First-principles data

r²SCAN+rVV10 predicts that (cyclopentadienyl)tris(dimethylamido)hafnium adsorbed on a full inhibitor layer of CF3COOH (bound by CF3COOH + OH* → C2O2F3* + H2O; 4.2 per nm²), less one molecule per cell, on OH-terminated amorphous HfO2 (6.7 OH nm⁻²) (1.19 nm² cell) (remark: one patch of a glass that a learned potential made) has a shortest distance from the molecule's H to the surface's Hf of 2.89 Å, a height of the precursor's Hf above the undisturbed layer's top heavy atom of 0.6 Å and a net Bader charge of the adsorbed molecule of 0.08 e.